Computed values

When L12 Fe₃Ga (+1.5% uniaxial strain along [111]) is calculated with LDA, the calculated band gap is 0.00 eV.
We ran GGA-PBEsol on Al₄CoCuW₂ (space group R3̄m) and found that its calculated band gap is 0.00 eV.
When CoRu₅W₂ (space group Amm2) is calculated with r2SCAN+rVV10, the calculated band gap is 0.00 eV.
When KHSe (space group P21/m) (on the lattice of RbHSe) is calculated with HSE06, the calculated band gap is 3.46 eV.
We ran PBEsol+DMFT on Heusler Fe₂MnSi (+1% biaxial strain in the (001) plane) and found that its calculated band gap is 0.00 eV.
When AlHfO₆Ta (space group P4₂nm) (on the lattice of AlGeTaO6) is calculated with HSE06, the calculated band gap is 4.49 eV.
When Al₃Au₂Zn (space group Pn3̄m) is calculated with WC, the calculated band gap is 0.00 eV.
When Cu₄Mg₃Sn (space group I4/mmm) is calculated with LDA, the calculated band gap is 0.00 eV.